compound & method & remark & static relative permittivity \\
\hline
Sn$_{0.43}$Ga$_{0.39}$In$_{0.18}$O$_x$ glass & r2SCAN meta-GGA & a learned potential made the glass & 14.445 \\
Si$_{0.71}$Ca$_{0.29}$O$_{1.71}$ glass & r2SCAN meta-GGA & a learned potential made the glass & 6.407 \\